Within r2SCAN, a Mn₁₁Ge₈(001) slab in Pnma (remark: on (001), next to Mn) is found to have an energy barrier for H₂O dissociation from the molecularly adsorbed state (r²SCAN) of 0.75 eV, a r2SCAN final-state (FS) energy of H₂O split into neighbouring adsorbates of -1.09 eV and a r2SCAN TS energy for H₂O dissociation relative to the gas-phase molecule and clean surface of -0.077 eV.
Within r2SCAN, a Ti₂Ta₂C₃(10-17) slab in R-3m (remark: on (10−17), next to Ta) is found to have an energy barrier for H₂O dissociation from the molecularly adsorbed state (r²SCAN) of 0.18 eV, a r2SCAN TS energy for H₂O dissociation relative to the gas-phase molecule and clean surface of -0.632 eV and a r2SCAN final-state (FS) energy of H₂O split into neighbouring adsorbates of -2.56 eV.
Within r2SCAN, the (110) surface of Co3B in Pnma (remark: on (110), O next to Co, H to B and Co) is found to have an energy barrier for H₂O dissociation from the molecularly adsorbed state (r²SCAN) of 0.99 eV, a r2SCAN H₂O(g) dissociative chemisorption barrier of 0.23 eV, a r2SCAN final-state (FS) energy of H₂O split into neighbouring adsorbates of -0.60 eV and a r2SCAN TS energy for H₂O dissociation relative to the gas-phase molecule and clean surface of 0.233 eV.
a Nb₂C(0001) slab in P-3m1 was studied in r2SCAN (remark: on (0001), nearest to Nb), where its energy barrier for H₂O dissociation from the molecularly adsorbed state (r²SCAN) equals 0.23 eV and its r2SCAN TS energy for H₂O dissociation relative to the gas-phase molecule and clean surface equals -0.516 eV.
The (110) surface of MnGa4 in Im-3m was studied in r2SCAN (remark: on (110), O next to Ga, H to Ga and Mn), where its energy barrier for H₂O dissociation from the molecularly adsorbed state (r²SCAN) equals 0.82 eV, its r2SCAN H₂O(g) dissociative chemisorption barrier equals 0.47 eV and its r2SCAN TS energy for H₂O dissociation relative to the gas-phase molecule and clean surface equals 0.47 eV.
The (0001) surface of Ti3Al in P63/mmc was studied in r2SCAN (remark: on (0001), next to Ti), where its energy barrier for H₂O dissociation from the molecularly adsorbed state (r²SCAN) equals 0.08 eV and its r2SCAN TS energy for H₂O dissociation relative to the gas-phase molecule and clean surface equals -0.869 eV.
a Sc₂Co₃Ru(0001) slab in P6₃/mmc was studied in r2SCAN (remark: on (0001), O next to Sc, H to Ru and Sc), where its energy barrier for H₂O dissociation from the molecularly adsorbed state (r²SCAN) equals 0.30 eV and its r2SCAN TS energy for H₂O dissociation relative to the gas-phase molecule and clean surface equals -0.729 eV.
Within r2SCAN, a MoZn₃(111) slab in Pm-3m (remark: on (111), next to Mo) is found to have an energy barrier for H₂O dissociation from the molecularly adsorbed state (r²SCAN) of 0.72 eV and a r2SCAN TS energy for H₂O dissociation relative to the gas-phase molecule and clean surface of -0.018 eV.
a Nb₇Ru₆B₈(10-10) slab in P6/m was studied in r2SCAN (remark: on (10−10), O nearest to Nb, H to Ru), where its energy barrier for H₂O dissociation from the molecularly adsorbed state (r²SCAN) equals 0.17 eV and its r2SCAN TS energy for H₂O dissociation relative to the gas-phase molecule and clean surface equals -0.846 eV.
Within r2SCAN, the (100) surface of CoSb3 in Im-3 (remark: on (100), O next to Sb, H to Co) is found to have an energy barrier for H₂O dissociation from the molecularly adsorbed state (r²SCAN) of 0.79 eV, a r2SCAN H₂O(g) dissociative chemisorption barrier of 0.24 eV, a r2SCAN final-state (FS) energy of H₂O split into neighbouring adsorbates of -0.02 eV and a r2SCAN TS energy for H₂O dissociation relative to the gas-phase molecule and clean surface of 0.243 eV.
Within r2SCAN, the (115) surface of Pd15AgSn4 in P4/mmm (remark: on (115), nearest to Pd) is found to have an energy barrier for H₂O dissociation from the molecularly adsorbed state (r²SCAN) of 1.12 eV, a r2SCAN H₂O(g) dissociative chemisorption barrier of 0.75 eV, a r2SCAN final-state (FS) energy of H₂O split into neighbouring adsorbates of -0.23 eV and a r2SCAN TS energy for H₂O dissociation relative to the gas-phase molecule and clean surface of 0.745 eV.
a Co₄Ni₅(301) slab in I4/mmm was studied in r2SCAN (remark: on (301), next to Co), where its energy barrier for H₂O dissociation from the molecularly adsorbed state (r²SCAN) equals 0.94 eV, its r2SCAN H₂O(g) dissociative chemisorption barrier equals 0.46 eV and its r2SCAN TS energy for H₂O dissociation relative to the gas-phase molecule and clean surface equals 0.459 eV.